Simulation summary

Crystal & Symmetry & Theory & Formation energy per atom [eV per atom] \\
\hline
KMgRhH6 & F-43m & r2SCAN & -0.28 \\